Task: estimate the r²SCAN result for a (110)-oriented surface of Al2Ir3Ti (P4/mmm).
Answer: workfunction 4.86 eV

Task: estimate the r²SCAN result for a (110)-oriented surface of CsCl-type InPd.
Answer: workfunction 4.55 eV